Within r²SCAN, Rb2HgGe in Cmcm is found to have a net magnetization of 0.0 Bohr magnetons per atom.